Calculated properties

r2SCAN ΔSCF on r2SCAN+rVV10 geometries gives a surface Ta atom (bonded to 5 N, and to Cl of the adsorbate; 0.6 Å below the adsorbate-free surface's top heavy atom) beside reacted SiCl2 (split into ClSi (on N and Ta) and Cl (on Ta)) on clean (100) facet of the cubic polymorph of TaN (distorted structure) (coverage 0.65 per nm²) (remark: its lab check passed, but had no case like this; the thin slab distorts; the surface is metastable, as it has a lower form; includes a rearrangement of the slab; the slab is probably too thin, so it may be 0.4 eV off; other products may be lower) a Ta 4f7/2 BE shift from the substrate signal of 0.32 eV, a Ta 4f7/2 CLS in the initial-state approximation, relative to the substrate peak of 0.36 eV and a relaxation contribution to the Ta 4f7/2 chemical shift with respect to the substrate peak of -0.04 eV.